Simulation summary

Within LDA, trigonal Cd2SSe (P3m1) is found to have a volume of 25.9 Å³ per atom. the orthorhombic Al2GaNAs2 (100) surface (Imm2) (5.7 Å thin film) was studied in PBE, where its mean distance to the nearest neighbour equals 2.085 Å, its distance between the film's outermost nuclei equals 4.473 Å and its shortest distance between two atoms equals 1.809 Å. La2YNbO7 (Ama2) was studied in MACE-MPA-0 (machine-learned potential), where its volume equals 14.6 Å³ per atom. Within r2SCAN, PtPd3Ge4 (Pm) is found to have a density of states within about 0.4 eV of the Fermi level of 0.281 states/eV per atom. Within PBEsol, the tetragonal Zn4MgO5 (100) surface (I-4) (7.2 Å thin film) is found to have a surface energy of 1.76 J/m². the hexagonal molybdenum phosphide (11-20) surface (4.9 Å thin film) was studied in PET-OMAD-S (machine-learned potential), where its surface energy equals 2.49 J/m². Within LDA, a neutral O vacancy (next to 2 Nb) in TaNbO5 (Pm) (28-atom cell, from the pure elements) is found to have a defect formation energy of 5.36 eV. monoclinic PbSn3Cs4I12 (Pm) was studied in PBE, where its mean distance from Pb to its 6 nearest neighbours equals 3.284 Å and its mean distance from Sn to its 6 nearest neighbours equals 3.245 Å.